Simulation summary

Crystal & Space group & Method & a [Å] & Lattice parameter b [Å] & c [Å] & ρ [g/cm3] & avg. NN distance r$_{NN}$ [Å] & Average distance from S to its 2 nearest neighbors [Å] \\
\hline
Mg$_{2}$BaS$_{3}$ & Immm & HSE06 & 4.092 & 5.203 & 12.98 & 3.390 & 2.617 & 2.489 \\